Ag$_2$HgSiTeS$_3$ [No. 8] by r2SCAN+rVV10 → electron DOS mass m$_{de}$ 0.20 m_0, effective DOS N$_c$ (T = 300 K) 2.2e+18 per cm³, E$_{CB2}$ − E$_{CB1}$ 1.51 eV, hole eff. mass 0.80 m_0, hole DOS mass m$_{dh}$ 1.6 m_0, effective density of states at the valence band edge at 300 K 4.9e+19 per cm³
Li$_2$CdGe [No. 225] by r2SCAN meta-GGA → N_4d(E$_F$) of Cd in states/(eV·Cd atom) 0.015, N_4s(E$_F$) of Ge in states/(eV·Ge atom) 0.029, N_4p(E$_F$) of Ge in states/(eV·Ge atom) 0.92
La$_4$Mg$_3$Al [No. 166] by r2SCAN meta-GGA → shortest La–Al distance 3.31 Å, shortest La–Mg distance 3.34 Å
RhAs3 [Im-3] by r2SCAN meta-GGA → K/μ 1.53, v$_l$ 5.82 km s⁻¹, transverse wave speed c$_T$ 3.44 km s⁻¹, average sound velocity 3.81 km s⁻¹, Debye characteristic temperature 424 K, amorphous limit of the lattice thermal conductivity 0.99 W/(m K)
C$_{16}$H$_{12}$I$_2$ [No. 166] by r2SCAN+rVV10 → avg. Bader vol. (C) 9.0 Å³, avg. Bader vol. (H) 6.9 Å³, avg. Bader vol. (I) 53.0 Å³
Cs$_2$Pb(OH)$_6$ [No. 148] by r2SCAN meta-GGA → energy separation between the two highest valence bands 0.00 eV
Ba$_2$InTiTe$_5$ [No. 36] by r2SCAN+rVV10 → principal EFG component V$_{zz}$ at the In site 8.54 ×10²¹ V/m², In-site field-gradient asymmetry parameter 0.85, magnitude of the In quadrupole coupling constant 159 MHz, highest nuclear quadrupole resonance frequency of indium 24.9 MHz, principal EFG component V$_{zz}$ at the Ti site 6.33 ×10²¹ V/m², Ti-site field-gradient asymmetry parameter 0.11
La$_3$Pt$_3$Si$_7$ [No. 38] by r2SCAN meta-GGA → DOS at the Fermi level 0.35 per eV per atom
K2Na2Sb2F10·3H2O [Cmcm] by r2SCAN meta-GGA → hole effective mass along b 8.9 m_0, m$_h$* (∥ a) 9.6 m_0, hole effective mass along the c axis 11 m_0
LaRhIrGe2 [I-4m2] by r2SCAN meta-GGA → imaginary part of the dielectric constant due to interband transitions at 3 eV 14, imaginary part of the dielectric constant due to interband transitions at 5 eV 9.0
Sc2W2Si2C [C2/m] by r2SCAN meta-GGA → occupation n_2p per C atom 3.3, barycentre of the filled part of the C 2p band referenced to the Fermi energy -3.95 eV
Y$_4$GePS$_2$ [No. 10] by r2SCAN meta-GGA → average QTAIM charge of Y 1.80 e, average QTAIM charge of Ge -2.07 e, average QTAIM charge of P -1.98 e, average QTAIM charge of S -1.56 e